{"compound": "(110) monoclinic Bi₄Sc₂Ba₃ surface", "space_group": "C2/m", "system": "13.8 Å film", "method": "HSEsol", "remark": "doubtful: the k-mesh, or the interpolation on it, may be too coarse", "ionization potential (IP) [eV]": 3.68}
{"compound": "CuInGa3", "space_group": "P21/m", "system": "(010) surface, 5.8 Å film", "method": "BEEF-vdW", "calculated bandgap [eV]": 0.00}
{"compound": "2H-CuYO₂", "space_group": "P6₃/mmc", "method": "DFT-HSE06", "calculated widest band gap in the vicinity of the Fermi level [eV]": 3.975, "calculated HOMO-LUMO gap [eV]": 3.975, "measured": "CuYO2 (phase not stated): optical gap = 3.5 eV"}
{"compound": "triclinic TaZrSr₂O₆", "space_group": "P1̄", "system": "substitutional indium on the tantalum site, 1 in 4", "method": "TM", "density of electronic states g(E) within roughly 0.4 eV on either side of the Fermi level [states/eV per atom]": 0.146}
{"compound": "orthorhombic BiLiCs₂", "space_group": "Cmcm", "system": "substitutional tin on the bismuth site, 1 in 8", "method": "GW (G₀W₀@r2SCAN)", "remark": "doubtful: the step to a band edge, which was taken from another method's bands, may not hold here", "calculated widest band gap in the vicinity of the Fermi level [eV]": 0.733, "calculated HOMO-LUMO gap [eV]": 0.733}
{"compound": "monoclinic sodium manganese silicate", "space_group": "Pc", "system": "substitutional strontium on the sodium site (site 1 of 2), 1 in 8", "method": "DFT-r2SCAN", "substitution energy E_sub [eV]": 0.22}
{"compound": "(100) tetragonal WV₂Si₂ surface", "space_group": "P4/mbm", "system": "19.3 Å film", "method": "N12", "density of electronic states g(E) within roughly 0.2 eV on either side of the Fermi level [states/eV per atom]": 0.818}
{"compound": "monoclinic Ni₂Cu₃Co₃", "space_group": "P2/m", "method": "DFT-HSE06", "remark": "doubtful: it includes the strain energy of another functional's geometry", "enthalpy of mixing ΔH_mix from the P2/m end members Co₃Ni₅ and Co₃Cu₅ [meV/atom]": 9.209}